Simulation summary

orthorhombic Ni5Ir3 [Cmmm, orthorhombic]; r²SCAN; enthalpy of formation: 0.05 eV atom⁻¹
orthorhombic Zr5Ga [Cmmm, orthorhombic]; r²SCAN; enthalpy of formation: -0.20 eV atom⁻¹
cubic BaYB12 [Fm-3m, cubic]; r²SCAN; enthalpy of formation: -0.48 eV atom⁻¹
cubic Fr2LiMoF6 [Fm-3m, cubic]; r²SCAN+U; enthalpy of formation: -2.95 eV atom⁻¹
Sc3FeCo2 [P4/mmm]; r²SCAN; enthalpy of formation: -0.17 eV atom⁻¹
orthorhombic Ra3SrTe4 [Cmmm, orthorhombic]; r²SCAN+rVV10; enthalpy of formation: -1.98 eV atom⁻¹
hexagonal ZrTiGa [P6_3/mmc, hexagonal]; r²SCAN; enthalpy of formation: -0.47 eV atom⁻¹
cubic TiRhCuGa [F-43m, cubic]; r²SCAN; enthalpy of formation: -0.56 eV atom⁻¹
orthorhombic Fe2Pd3Pt [Cmcm, orthorhombic]; r²SCAN; enthalpy of formation: -0.20 eV atom⁻¹
FeNi12Ge3 [P4/mmm]; r²SCAN; enthalpy of formation: -0.21 eV atom⁻¹
CsCuHfS3 [Cmcm]; r²SCAN; enthalpy of formation: -1.49 eV atom⁻¹
tetragonal Ag3MnS4 [I-42m, tetragonal]; r²SCAN; enthalpy of formation: -0.26 eV atom⁻¹
tetragonal LiCuIn2Te4 [I-4, tetragonal]; r²SCAN+rVV10; enthalpy of formation: -0.53 eV atom⁻¹
monoclinic CeAc2UO8 [P2/m, monoclinic]; r²SCAN; enthalpy of formation: -3.60 eV atom⁻¹
Hf2CoZn [P4/mmm]; r²SCAN; enthalpy of formation: -0.30 eV atom⁻¹
orthorhombic Cu3Sn [Cmcm, orthorhombic]; r²SCAN; enthalpy of formation: 0.03 eV atom⁻¹ [experiment: Cu3Sn (phase not stated): formation enthalpy -30.1 kJ/mol]